{"formula": "amorphous As2Se3", "case": "reaction Se-Se + HCl → Se-Cl + H-Se of one molecule with one Se-Se bond, at one 2.35 Å bond picked as typical, with the attacked Se bonded to 1 Se and 1 As, and the leaving Se to 1 Se and 1 As at an angle of 103° to the bond, with the molecule beside it, before it reacts", "xc": "r²SCAN+rVV10", "remark": "a learned potential made the glass", "atoms-in-molecules (AIM) charge on the Se undergoing attack [e]": -0.15, "AIM charge on the departing selenium atom [e]": -0.17, "Bader charge of the molecule-derived Cl [e]": -0.45, "Bader charge of the transferred hydrogen [e]": 0.34}